First-principles data

1. alpha-tellurium(IV) oxide: PBE bulk elastic modulus 42 GPa; vs experimental value: bulk modulus 44.45 GPa (tetragonal, 293 K, isothermal, Hill average from single-crystal constants, ultrasonic pulse)
2. BaHf2O5 (space group C2/m), +2.25% uniaxial strain along [010]: HSE06@PBE calculated band gap 5.00 eV
3. CuPt-ordered AlGaAs₂, under 2 GPa: r2SCAN calculated smallest direct gap 1.481 eV
4. La2ScAlO6 (space group P4/mmm): PBEsol (remark: doubtful: two programs disagree under PBEsol) lowest optical-branch frequency at the BZ center (negative for an imaginary mode) -130.4 cm⁻¹
5. cesium chlorostannate (space group I4/mmm): LDA (remark: doubtful: it includes the strain energy of another functional's geometry) formation energy from the elements -1.90 eV atom⁻¹
6. MoW₂ZrN₄ (space group P2/m), +1.6% uniaxial strain parallel to [100]: PBEsol a 5.067 Å, lattice parameter b 2.867 Å, lattice constant c 5.751 Å, volumetric mass density 12.14 g/cm3, average nearest-neighbor distance 2.175 Å, distance from zirconium to the closest atom in its first coordination shell 2.260 Å
7. As3Se2S (space group P-3m1), at 5 GPa: PBEsol a 3.971 Å, lattice constant c 8.192 Å, volumetric mass density 6.157 g/cm3, average nearest-neighbor distance 2.652 Å, distance from sulfur to the closest atom in its first coordination shell 2.606 Å, maximum first-shell bond length around sulfur 2.606 Å
8. antiperovskite lithium oxide chloride, (111) in-plane biaxial strain of +2.25%: PBE average volume per atom 12.4 Å3/atom